Calculated properties

| Crystal | Space group | System | Method | Density of states within about 0.4 eV of the Fermi level [states/eV per atom] |
|---|---|---|---|---|
| HfZr3CN3 | No. 160 | Ta substitutional on Zr (site 2 of 3), 1 in 12 | GGA-PBE | 0.305 |
| Si3CGe2 | No. 8 | - | GFN1-xTB (tight binding) | 0.052 |